Calculated properties

When orthorhombic C4H5N3 in Cmc21 is calculated with r2SCAN+rVV10 shifted to the HSE06 gap, the long-wavelength refractive index is 1.66, the electronic contribution to the dielectric constant is 2.75, the optical constant n at 589 nm is 1.68, the optical birefringence (λ → ∞) is 0.134, the birefringence value (Δn) at λ = 589 nm is 0.142 and the constringence is 50.